{"formula": "rhombohedral NiCoSi₄", "sg": "#166", "xc": "DFT (PBEsol)", "electronic DOS in a window of about ±0.4 eV centered on the Fermi energy [states/eV per atom]": 0.185}
{"formula": "Bi2RuFeO6", "sg": "R3", "case": "Co substituting for Fe, 1 in 4", "xc": "DFT (PBEsol)", "remark": "not the ground state", "electronic DOS in a window of about ±0.4 eV centered on the Fermi energy [states/eV per atom]": 0.616, "spin polarization ratio near the Fermi energy [%]": 1.69, "total spin moment per cell [μ_B]": 10.76, "largest local magnetic moment (spin contribution) [μ_B]": 3.311}
{"formula": "rhombohedral AuPd", "sg": "#166", "xc": "r2SCAN meta-GGA", "remark": "doubtful", "electronic DOS in a window of about ±0.4 eV centered on the Fermi energy [states/eV per atom]": 0.594}
{"formula": "AlNb₂C MAX phase", "case": "neutral C interstitial (Cᵢ), 32 atoms/cell", "xc": "r2SCAN meta-GGA", "electronic DOS in a window of about ±0.4 eV centered on the Fermi energy [states/eV per atom]": 0.351}
{"formula": "cubic PbCdNa₂", "sg": "#216", "case": "neutral antisite Cd on the Pb sublattice (Cd_Pb), 32 atoms/cell", "xc": "LAK", "electronic DOS in a window of about ±0.4 eV centered on the Fermi energy [states/eV per atom]": 0.172}
{"formula": "CuZnO2", "sg": "P-4m2", "case": "under +1% of biaxial strain in the (001) plane", "xc": "DFT-LDA", "electronic DOS in a window of about ±0.4 eV centered on the Fermi energy [states/eV per atom]": 0.588}
{"formula": "monoclinic W₃NbSe₈", "sg": "#6", "xc": "DFT-LDA", "electronic DOS in a window of about ±0.4 eV centered on the Fermi energy [states/eV per atom]": 0.369}
{"formula": "monoclinic NbWSi₄", "sg": "#12", "case": "neutral antisite Si on the W sublattice (Si_W), 36 atoms/cell", "xc": "DFT (PBE)", "electronic DOS in a window of about ±0.4 eV centered on the Fermi energy [states/eV per atom]": 0.249}